Simulation summary

When the reaction O-H* + SiMe3(NMe2) → O-SiMe3* + HNMe2 (first ligand exchange) on hydroxylated monoclinic HfO2(001), with 7.6 bridging OH per nm² (1.06 nm² cell) is calculated with r2SCAN+rVV10, the TS distance between the H and N atoms that become bonded is 1.03 Å, the TS distance between the Si and O atoms that become bonded is 2.07 Å, the TS bond length of the O–H bond that is cleaved is 2.06 Å, the TS bond length of the Si–N bond that is cleaved is 1.92 Å and the lower bound on the TS imaginary frequency is 41 cm⁻¹. We ran PBEsol on HSE06 geometries on Ge on Si's site next to interstitial Co in diamond cubic Si in Fd-3m (charge +1, spin 1, about C2v symmetry, nucleus: Si with 4 Si at 2.35 to 2.36 Å, 4.52 Å from the atom with the most spin, mean of 4 alike) and found that its spin density integrated over the atom's Voronoi cell is 0.013 electrons.